| Formula | Case | Method | Remark | Result |
|---|---|---|---|---|
| gaseous SnClI3 | name: chlorotriiodotin | G0W0@ωB97X-D3(BJ)//ωB97X-D3(BJ) | not checked against measurements | binding energy of occupied level 8 (counted from the highest, with levels of like energy grouped) 22.2 eV; binding energy of occupied level 9 (counted from the highest, with levels of like energy grouped) 25.1 eV |
| gaseous ZnEt(CF3) | name: ethyl(trifluoromethyl)zinc | G0W0@ωB97X-D3(BJ)//ωB97X-D3(BJ) | not checked against measurements | binding energy of occupied level 8 (counted from the highest, with levels of like energy grouped) 15.4 eV; binding energy of occupied level 9 (counted from the highest, with levels of like energy grouped) 16.2 eV; binding energy of occupied level 10 (counted from the highest, with levels of like energy grouped) 17.2 eV; binding energy of occupied level 11 (counted from the highest, with levels of like energy grouped) 17.7 eV; binding energy of occupied level 12 (counted from the highest, with levels of like energy grouped) 18.8 eV; binding energy of occupied level 13 (counted from the highest, with levels of like energy grouped) 19.3 eV |
| gaseous GeF3(OH) | name: trifluoro(hydroxy)germane | G0W0@ωB97X-D3(BJ)//ωB97X-D3(BJ) | not checked against measurements | binding energy of occupied level 8 (counted from the highest, with levels of like energy grouped) 21.1 eV; binding energy of occupied level 9 (counted from the highest, with levels of like energy grouped) 32.8 eV; binding energy of occupied level 10 (counted from the highest, with levels of like energy grouped) 37.6 eV |
| gaseous In(Me-amd) | name: (N,N'-dimethylacetamidinato)indium | G0W0@ωB97X-D3(BJ)//ωB97X-D3(BJ) | not checked against measurements | binding energy of occupied level 8 (counted from the highest, with levels of like energy grouped) 14.2 eV; binding energy of occupied level 9 (counted from the highest, with levels of like energy grouped) 14.5 eV; binding energy of occupied level 10 (counted from the highest, with levels of like energy grouped) 15.4 eV; binding energy of occupied level 11 (counted from the highest, with levels of like energy grouped) 16.0 eV; binding energy of occupied level 12 (counted from the highest, with levels of like energy grouped) 17.0 eV; binding energy of occupied level 13 (counted from the highest, with levels of like energy grouped) 20.9 eV |
| gaseous BCl2Br | name: bromodichloroborane | G0W0@ωB97X-D3(BJ)//ωB97X-D3(BJ) | not checked against measurements | binding energy of occupied level 8 (counted from the highest, with levels of like energy grouped) 24.8 eV; binding energy of occupied level 9 (counted from the highest, with levels of like energy grouped) 25.9 eV; binding energy of occupied level 10 (counted from the highest, with levels of like energy grouped) 27.0 eV |